DFT results

[PBEsol] trigonal bismuth phosphate, phosphorus-site silicon (Si(P)), 1 of 6 replaced: substitution energy = 1.41 eV
[rev-vdW-DF2] Ti3VSi8 in C2, silicon-site bismuth (Bi(Si)) (site 5 of 6), 1 of 24 replaced (remark: doubtful: it includes the strain energy of another functional's geometry): substitution energy = 3.31 eV
[PBEsol] Ta2WMoN4 in P3m1, nitrogen-site oxygen (O(N)) (next to 6 Ta), 1 of 16 replaced: substitution energy = -0.85 eV
[PBEsol] Ti2Sn in P6_3/mmc, tin-site lithium (Li(Sn)), 1 of 12 replaced (remark: doubtful): substitution energy = 2.27 eV
[HSE06] Y2FePt3Ge4 in P-4m2, platinum-site iridium (Ir(Pt)) (4-fold site), 1 of 12 replaced: substitution energy = 0.28 eV
[HSE06] Y5Ir3 in P6_3/mcm, iridium-site nickel (Ni(Ir)), 1 of 12 replaced: substitution energy = 1.43 eV
[SG4] HfZrTa2Te8 in P-3m1, tellurium-site sulfur (S(Te)) (site 1 of 4), 1 of 24 replaced (remark: doubtful: it includes the strain energy of another functional's geometry): substitution energy = -0.74 eV
[PBEsol] CaCu6O8 in Fm-3m, N substituting for O, 1 in 32: substitution energy = 3.24 eV
[r2SCAN+D3(BJ)] Sc3GaCN in P-3m1, gallium-site zinc (Zn(Ga)), 1 of 6 replaced: substitution energy = 0.79 eV
[r2SCAN] Sr3PdP4 in Immm, strontium-site barium (Ba(Sr)) (8-fold site), 1 of 12 replaced: substitution energy = 0.05 eV
[LDA] NiAl7 in Fm-3m, Si substituting for Al (next to 12 Al), 1 in 28 (remark: doubtful: it includes the strain energy of another functional's geometry): substitution energy = 0.16 eV
[r2SCAN+D3(BJ)] MgCd2SSe2 in P3m1, selenium-site bismuth (Bi(Se)) (next to 3 Cd and 3 Mg), 1 of 18 replaced: substitution energy = 3.38 eV
[HSE06] Ti5Hf2C2N5 in P-1, nitrogen-site sulfur (S(N)) (next to 6 Ti), 1 of 10 replaced: substitution energy = 2.02 eV
[PET-OMat-S (machine-learned potential)] TaWMoCo9 in R3m, Zr substituting for Ta, 1 in 4: substitution energy = 0.23 eV
[PBEsol] HgZn2SSe2 in P3m1, mercury-site gallium (Ga(Hg)), 1 of 4 replaced: substitution energy = -0.27 eV
[BLYP+D3(BJ)] SnGe2Si3N8 in R-3m, nitrogen-site arsenic (As(N)) (next to 1 Ge and 3 Si), 1 of 16 replaced (remark: doubtful: it includes the strain energy of another functional's geometry): substitution energy = 4.24 eV
[MACE-MPA-0 (machine-learned potential)] C11b Cr2Al in I4/mmm, Ge substituting for Al, 1 in 9: substitution energy = 0.19 eV
[AM05] Bi2CuO4 in P4/ncc, Mo substituting for Bi, 1 in 8 (remark: not the ground state; doubtful: it includes the strain energy of another functional's geometry): substitution energy = -1.52 eV
[SG4] tetragonal dichromium boride, boron-site chlorine (Cl(B)), 1 of 8 replaced (remark: doubtful: it includes the strain energy of another functional's geometry): substitution energy = 4.09 eV
[SCAN+rVV10] WMoS2Se2 in Pmn2_1, tungsten-site gallium (Ga(W)), 1 of 4 replaced (remark: doubtful: it includes the strain energy of another functional's geometry): substitution energy = 4.14 eV
[MACE-MPA-0 (machine-learned potential)] Co5Ga3 in Cmmm, gallium-site cadmium (Cd(Ga)) (8-fold site), 1 of 12 replaced: substitution energy = 1.80 eV
[r2SCAN] Ca3Ag2Al7 in R-3m, silver-site palladium (Pd(Ag)), 1 of 8 replaced: substitution energy = -1.35 eV
[r2SCAN+SOC] niobium monosulfide in P3m1, niobium-site palladium (Pd(Nb)), 1 of 18 replaced (remark: doubtful: it includes the strain energy of another functional's geometry): substitution energy = 0.94 eV
[r2SCAN+rVV10] NaMnSi2O6 pyroxene, manganese-site platinum (Pt(Mn)), 1 of 4 replaced (remark: doubtful: it includes the strain energy of another functional's geometry): substitution energy = 5.31 eV